CrVMnO4 (C2/c) was studied in PBE+U, where its E_f equals -2.38 eV atom⁻¹.
Within PW91, WV (Pm-3m) (remark: doubtful: it includes the strain energy of another functional's geometry) is found to have an E_f of -0.08 eV atom⁻¹.
AuLiTe4 (P2/c) was studied in PBE+rVV10L (remark: doubtful: it includes the strain energy of another functional's geometry), where its E_f equals -0.25 eV atom⁻¹.
Within DFT-LDA, ordered Sn0.5Ge0.5Se0.5Te0.5 (Pmn2_1) (remark: doubtful: it includes the strain energy of another functional's geometry) is found to have an E_f of -0.21 eV atom⁻¹.